DFT results

formula; case; functional; remark; result
dehydrated a-SiO₂ (1.4 free OH nm⁻², strained and exposed Si); "reaction [C6H5N]H* + MoO2Cl2 → [C6H5N]MoO2Cl* + HCl at a full inhibitor layer of aniline (bound by aniline → C6H6N* + H*; 1.4 per nm²), less one molecule per cell,, 1.45 nm² cell, gas at 10 Pa"; transition-state theory on optB88-vdW//r2SCAN+rVV10; "not checked against measurements; one patch of a glass that a learned potential made; the slab has a lower form; with estimated vibrations"; "log10 of the net rate per site in s⁻¹ at 250 °C, ignoring competing reactions -6.2; log10 of the net rate per site in s⁻¹ at 400 °C, ignoring competing reactions -4.9; log10 of the net rate per site in s⁻¹ at 550 °C, ignoring competing reactions -4.0"
stepped 4H-SiC(0001̄) surface with bilayer steps, H-terminated except at the reaction site; reaction Cl* + H* → HCl(g) (recombinative desorption) at an atom of a step's edge and the lower terrace's nearest (Si-Cl and C-H), 2.62 nm² cell; r2SCAN+rVV10; not checked against measurements; "reaction energy to the separated products 4.59 eV; reaction energy with products still adsorbed 4.12 eV; desorption energy of the gaseous product 0.47 eV"
hydroxylated anatase TiO₂(001) surface with a terminal OH density of 4.7 nm⁻²; reaction O-H* + MoO2Cl2 → O-MoO2Cl* + HCl (first ligand exchange), 1.28 nm² cell; r2SCAN+rVV10; -; "ZPE correction to the apparent activation barrier, measured from the separated reactants 0.02 eV; ΔZPE of reaction (separated reactants → separated products) -0.09 eV"
D022 Ga₃Nb; r2SCAN structure; r2SCAN+SOC + Boltzmann transport with a constant mean free path; the same calculation in r2SCAN missed its lab check; "ordinary RH at 295 K (H ∥ a, low-field limit, negative if electron-like) -21.3 ×10⁻¹⁰ m³/C; low-field ordinary Hall coefficient RH at 295 K for B ∥ c 39.4 ×10⁻¹⁰ m³/C; orientationally averaged weak-field ordinary Hall coefficient at 295 K -1.08 ×10⁻¹⁰ m³/C"
gas-phase dissociative ionization e⁻ + AlF3(NCMe) → AlF2(NCMe)⁺ + F + 2 e⁻; NCMe: acetonitrile; r2SCAN-D4//ωB97X-D3(BJ); not checked against measurements; thermochemical threshold at 0 K 12.90 eV
gas-phase dissociative electron attachment e⁻ + In(SiMe3)Cl2 → In(SiMe3)Cl + Cl⁻; -; ωB97M-V//ωB97X-D3(BJ); not checked against measurements; thermochemical threshold at 0 K 0.42 eV
reaction Mo(C6H6)2* + O* → Mo(cyclo[CCHCHCHCHCH])(C6H6)* + OH* on Mo(110) precovered with 4.6 O per nm²; 1.75 nm² cell; harmonic transition-state theory on RPBE//rev-vdW-DF2; may be too fast, as any rise to the separated fragments isn't counted; "lg(kf/s⁻¹) at 200 °C, site-normalised, unit coverages -2.9; lg(kf/s⁻¹) at 300 °C, site-normalised, unit coverages -0.2; lg(kf/s⁻¹) at 400 °C, site-normalised, unit coverages 1.8"
gas-phase reaction Ge(CH2SiMe3)Cl3 → GeCl3 + CH2SiMe3; -; a collision-limit estimate on ωB97M-V//PBE0-D3(BJ); not checked against measurements; "log10 of an upper bound on the high-pressure rate constant in s⁻¹ at 200 °C -16.3; log10 of an upper bound on the high-pressure rate constant in s⁻¹ at 300 °C -9.8; log10 of an upper bound on the high-pressure rate constant in s⁻¹ at 400 °C -5.3"
CH3C(C)CH adsorbed on Al/Co-terminated CoAl(110); -; RPBE//rev-vdW-DF2; the same calculation in rev-vdW-DF2 missed its lab check; energy of formation from CH₄(g) and H₂(g) 5.45 eV
single F-for-Al substitution 2.1 Å under the mixed Al–Ni termination of NiAl(110); F relaxes off the site; BEEF-vdW on rescaled rev-vdW-DF2 geometries; "the same calculation in rev-vdW-DF2 missed its lab check on pure metals; metastable, as a structure with a displaced host atom lies over 1 eV lower"; "substitution energy ΔE_sub (F source: HF gas minus 0.5 H₂, Al sink: solid Al) 3.66 eV; E_seg (vs. equivalent site 4.2 Å deep, negative when this site is preferred) 0.16 eV"
the reaction cymene* + O* → cyclo[C(CH(CH3)2)CHCHC(CH2)CHCH]* + OH* on Ru(0001); cymene: p-cymene; rev-vdW-DF2; this method missed its lab check; reaction barrier referenced to the separately adsorbed reactants 1.27 eV
HF-induced splitting of Sc(OH)₂(H₂O)-OSc(OH)₂(H₂O) (Sc₂O₃ model cluster) at its Sc–O bond under aqueous conditions; 3 further explicit waters, etchant at 1 mol/L, a path on which the metal first binds the new group; LC-ωPBE-D3(BJ)/SMD//B3LYP-D4; "this method missed its lab check; the change with temperature is unreliable; the metal has fewer neighbors than in many solids, so may react far more easily than its film; the metal may hold too few waters; ωB97M-V's barriers on metals are below measured ones; forms with a further bridge, which can be much lower, were left out"; per-bond log10 TST rate (rate in s⁻¹) for 1 M etchant at T = 80 °C 4.9
tetragonal (P42/nmc) ZrO2 with Gd on 6.25% of the cation sites and compensating vacancies on 1.56% of the O sites; clamped to the polar phase's (111) plane at -3% biaxial strain, in its own lowest orientation, one quasi-random Zr30Gd2O63 cell; PBEsol; "not checked against measurements; the tetragonal cell is distorted, and is tetragonal only on average"; "shortest cell edge in the pseudocubic setting 5.109 angstrom; intermediate-length cell edge in the pseudocubic setting 5.139 angstrom; max(apc, bpc, cpc) 5.278 angstrom"
gas-phase dissociative electron attachment e⁻ + Sb(NMe2)3 → Sb(NMe2)2 + NMe2⁻; -; PBE0-D3(BJ)//ωB97X-D3(BJ); not checked against measurements; thermochemical threshold at 0 K 1.81 eV
gaseous AlMe2Cl; name: chlorodimethylaluminium (DMAC); r2SCAN-D4//ωB97X-D3(BJ); this method's mean absolute error is over its lab check's limit; vertical ionization energy 9.67 eV
Sr-doped tetragonal (P42/nmc) HfO₂ with Sr on 3.12% of cation sites and compensating vacancies on 1.56% of O sites; clamped to the polar phase's (111) plane at +1% biaxial strain, in its own lowest orientation, one quasi-random Hf31SrO63 cell; r2SCAN; "the same calculation in r2SCAN+rVV10 missed its lab check; the tetragonal cell is distorted, and is tetragonal only on average"; "mean static k value at fixed strain 27.7; out-of-plane static permittivity at fixed strain, fourfold axis about 55° from the film normal 24.1; smallest eigenvalue of the static εr tensor at zero strain change 21.0; intermediate principal static dielectric constant at constant strain 26.1; greatest principal value of the static relative permittivity tensor at zero strain change 36.0"